DFT-PBEsol run on LiNiSn2 (P-3m1) finished: lowest optical-branch frequency at the BZ center (negative for an imaginary mode) = 116.6 1/cm